antipolar o-ZrO$_2$ (Pbca) with 6.25% Mg cation substitution compensated by 3.12% vacancies on the O sublattice (lattice-matched to the polar phase's (001) plane under +2% biaxial strain, own minimum-energy orientation, cation disorder from a single Zr$_{30}$Mg$_2$O$_{62}$ SQS) was studied in DFT-PBEsol (remark: not checked against measurements), where its calculated bandgap energy (counting any defect levels) equals 3.55 eV.

yttrium-doped HfO$_2$ in the polar Pca2_1 phase, Y on 12.5% of cation sites with compensating V_O on 3.12% of O sites ((111) film, ε$_{xx}$ = ε$_{yy}$ = 0%, single SQS cell (Hf$_{28}$Y$_4$O$_{62}$), lowest unconstrained switching pathway found, 32 f.u. switched) was studied in HSE06 on r2SCAN+rVV10 geometries, where its calculated bandgap energy (at the transition state) equals 5.66 eV.

an antiparallel bilayer of CdI2-type ZnCl2 on PtS2 in AbC BaC stacking (sites lettered from the bottom, anions in capitals, strained to a common lattice) was studied in DFT (LDA) (remark: not checked against measurements), where its calculated bandgap energy equals 1.75 eV.